Simulation summary

At the ωB97M-V//ωB97X-D3(BJ) level, the gas-phase abstraction Ta(CH3)3Cl2 + H → Ta(CH2)(CH3)2Cl2 + H2 (remark: this method missed its lab check on activation energies) shows an activation enthalpy at 298 K relative to the separated reactants on the doublet surface of 28.7 kJ/mol.
At the harmonic transition-state theory on optB88-vdW//rev-vdW-DF2 level, the conversion of adsorbed CpIr(cod) plus adsorbed O into adsorbed CpIr(cyclo[CCH₂CH₂CHCHCH₂CH₂CH]) plus adsorbed OH on iridium (100) (cod: 1,5-cyclooctadiene) (remark: the same calculation in rev-vdW-DF2 missed its lab check on barriers; an adsorbate's ring lies on the surface, and has nearly left its metal; a lower path, on which other bonds change too, may exist; a much lower path may exist) shows a log10 of the site-normalized backward rate constant in s⁻¹ at unit coverages, 300 °C of -27.6.
At the r2SCAN+rVV10 + harmonic transition-state theory on rescaled r2SCAN geometries and vibrations level, diffusion of interstitial C in RuO₂ [P4₂/mnm] (fastest direction: [001]) (remark: not checked against measurements; run without spin, though r2SCAN would give the crystal moments; one hop wasn't confirmed by a DFT saddle, so a barrier may be higher; most of the impurity would be trapped at vacancies, so a measured diffusivity would be lower) shows a log10 of the diffusion coefficient in m²/s at 100 °C of -20.9, a log10 of the diffusion coefficient in m²/s at 400 °C of -14.7, a log10 of the diffusion coefficient in m²/s at 800 °C of -11.9, an activation energy for diffusion from the Arrhenius slope at 400 °C of 1.02 eV and a log₁₀[D₀/(m² s⁻¹)] at 400 °C of -7.1.
At the PBEsol on HSE06 geometries level, a Mg-on-Al substitution neighboring a Zn-on-Al substitution (MgAl–ZnAl) in 2H-AlN (charge 0, spin 1, about Cs symmetry, nucleus: N with 2 Al at 1.88 Å, 1 Mg at 2.06 Å and 1 Zn at 2.06 Å, with the most spin) shows a ¹⁴N Fermi contact hyperfine constant of 5.65 MHz, a ¹⁴N dipolar HFCC A_dip (A∥ = A_iso + 2A_dip) of 7.01 MHz, a ¹⁴N nuclear quadrupole coupling constant of 3.08 MHz and a Voronoi spin population of the atom of 0.509 electrons.
At the r2SCAN+rVV10 level, the reaction H2S(g) → SH* + H* (dissociative adsorption; SH goes to the Ga atom and H to the As atom) at two bonded surface atoms (bare Ga and bare As) on bare GaAs(110) surface (1.35 nm² supercell) shows a ZPE contribution to the surface reaction barrier E_a, referenced to the adsorbed reactant of -0.09 eV, a ZPE(TS) − ZPE(separated reactants) of -0.02 eV, a ZPE(adsorbed state before reaction) − ZPE(separated reactants) of 0.07 eV and a zero-point energy correction to the reaction energy from the separated reactants to the product of 0.05 eV.
At the r2SCAN+rVV10 level, the band of the symmetric Si-Cl stretch of Cl bonded to Si (mixed with the torsion of OH bonded to Si; skeletal bend at Si bonded to two Cl and two O; one mode per cell) at the reacting site after the step O-H* + O-SiCl3* → (O)2SiCl2* + HCl (earlier: SiCl4 binds at O-H and loses Cl as HCl) on amorphous SiO₂ with a surface OH density of 4.1 nm⁻² (1.5 nm² surface cell) (remark: one small patch, and a learned potential made the glass; the product may have lower forms; less sure, as it couples to atoms that were held) shows a contribution of the assigned motion to the band of 37 %.
At the DD-PBE0 on HSE06 geometries level, a B-on-Ga substitution neighboring a Ca-on-Ga substitution (BGa–CaGa) in alpha-GaN (charge 0, spin 1/2, about Cs symmetry, nucleus: Ga with 4 N at 1.95 Å, 3.46 Å from the atom with the most spin) shows a C_Q(⁶⁹Ga) of 1.32 MHz and a Voronoi spin population of the atom of -0.002 electrons.
At the binary-encounter-Bethe (BEB) theory on G0W0 levels//ωB97X-D3(BJ) level, gaseous TiCl2(NMe2)2 (name: dichlorobis(dimethylamido)titanium) (remark: not checked against measurements) shows a σ_max (total electron-impact ionization) of 27.7 Å² and an E(σ_max) for electron-impact ionization of 73 eV.